Computed values

formula & space group & system & method & remark & result & observed \\
\hline
GaAl2N3 & I4/mmm & -0.75% biaxial strain in the (100) plane & GGA-PBEsol & - & cell length c 12.26 Å; calculated density 5.343 g/cm^3; mean NN distance 2.017 Å; shortest center-to-vertex distance in the Ga coordination polyhedron 2.050 Å; first-shell Ga bond distance (max.) 2.075 Å; out-of-plane strain ε$_⊥$ for the (100) orientation 0.265 % & - \\
Al$_2$PSb & P$\bar{4}$m2 & +1% [100] uniaxial strain & GGA-PBEsol & - & cell length c 5.785 Å; calculated density 3.494 g/cm^3; mean NN distance 2.472 Å; shortest center-to-vertex distance in the Sb coordination polyhedron 2.612 Å; first-shell Sb bond distance (max.) 2.617 Å; strain averaged over the two transverse directions -0.265 % & - \\
boron nitride (BN) & P$\bar{6}$m2 & - & rev-vdW-DF2 & doubtful & cell length c 6.522 Å & a = 2.504, c = 6.674 Å (α-BN, graphite type) \\
AgCaTeF & P4/nmm & - & GGA-PBEsol & doubtful & cell length c 9.488 Å & - \\